La₃YSb₄ (Cmmm, #65), neutral point defect Oᵢ, calculated in a cell of 32 atoms by TM -> density of states within about 0.4 eV of the Fermi energy 0.180 states/eV per atom
NiGaSi₂O₆ (R3, #146) by r2SCAN+rVV10 -> density of states within about 0.4 eV of the Fermi energy 0.256 states/eV per atom, spin polarization P close to the Fermi level -87.50 %, largest local magnetic moment (spin contribution) 1.399 μ_B
LaAg3Al2 (P6/mmm) by r2SCAN -> density of states within about 0.4 eV of the Fermi energy 0.526 states/eV per atom
Sc6CoTe2 (P-62m), neutral Co interstitial, 27-atom cell by HSE06 -> density of states within about 0.4 eV of the Fermi energy 0.561 states/eV per atom
ZrMoAl₆ (P4/mmm, #123), neutral point defect V_Mo, calculated in a cell of 32 atoms by r2SCAN -> density of states within about 0.4 eV of the Fermi energy 0.259 states/eV per atom
InGaAl₂Sb₄ (P-42m, #111), point defect Ge_In, 1 of 6 replaced by PBEsol -> density of states within about 0.4 eV of the Fermi energy 0.415 states/eV per atom
Ba₃ScO (Pm-3m, #221) by r2SCAN -> density of states within about 0.4 eV of the Fermi energy 1.454 states/eV per atom, GH 11.92 GPa, VRH Young's modulus 31.22 GPa, elastic constant C11 34.12 GPa, elastic constant C12 24.02 GPa, elastic constant C44 20.91 GPa
PtZn7 (Fm-3m) by HSE12s -> density of states within about 0.4 eV of the Fermi energy 0.189 states/eV per atom
ordered InAs₀.₆Sb₀.₄ (C2/m, #12), neutral point defect Hᵢ, calculated in a cell of 30 atoms by r2SCAN+D4 -> density of states within about 0.4 eV of the Fermi energy 0.442 states/eV per atom
Ca₃Ir₂Si₄ (C2/m, #12), point defect Ta_Ca (8-fold site), 1 of 9 replaced by PBEsol -> density of states within about 0.4 eV of the Fermi energy 0.427 states/eV per atom
WSiC2 (R3m), Sb substituting for W (site 2 of 4), 25% Sb by r2SCAN -> density of states within about 0.4 eV of the Fermi energy 0.339 states/eV per atom
Y₂Ni₂Te (P-6m2, #187), neutral point defect Niᵢ, calculated in a cell of 35 atoms by PBEsol -> density of states within about 0.4 eV of the Fermi energy 0.840 states/eV per atom